First-principles data

At the RPBE//rev-vdW-DF2 level, the reaction HCOOH* → CHOH* + O* on Rh(211) precovered with 1.7 hfac per nm² (1.78 nm² cell, hfac: hexafluoroacetylacetonate) (remark: the search may have missed a lower arrangement of the layer; the clean surface's cell may differ in width) shows a change in apparent activation energy relative to the clean surface, both measured from the gas phase of 0.22 eV.
According to r2SCAN+rVV10//rev-vdW-DF2, the reaction H2* → 2 H* on Ru(0001) precovered with 1.9 dmbd per nm² (1.59 nm² cell, dmbd: 2,3-dimethylbutadiene) (remark: the same calculation in rev-vdW-DF2 missed its lab check on clean surfaces' barriers; the clean surface's cell may differ in width) has a change in apparent activation energy relative to the clean surface, both measured from the gas phase of 0.04 eV.